Simulation summary

Task: estimate the r2SCAN+rVV10 result for orthorhombic K2TcOCl5 [Pnma].
Answer: energy separation between the two highest valence bands 0.00 eV

Q: What does r2SCAN meta-GGA give for tetragonal KZn4As2P [P4/mmm]?
A: The energy separation between the two highest valence bands is 0.00 eV.

Task: estimate the r2SCAN+rVV10 result for PbThI6 [P-31c].
Answer: energy separation between the two highest valence bands 0.21 eV

Q: What does r2SCAN+rVV10 give for K2CaZnP2 [Ibam]?
A: The energy separation between the two highest valence bands is 0.22 eV.

Task: estimate the r2SCAN+rVV10 result for orthorhombic cadmium selenide (CdSe) [Pmmn].
Answer: energy separation between the two highest valence bands 0.00 eV

Q: What does r2SCAN meta-GGA give for monoclinic Sr3(SeO3)2I2 [C2]?
A: The energy separation between the two highest valence bands is 0.23 eV.

Q: What does r2SCAN meta-GGA give for Sr3P4O13 [P-1]?
A: The energy separation between the two highest valence bands is 0.01 eV.

Task: estimate the r2SCAN meta-GGA result for trigonal ordered Rb0.5K1.5SO4 [P-3m1].
Answer: energy separation between the two highest valence bands 0.00 eV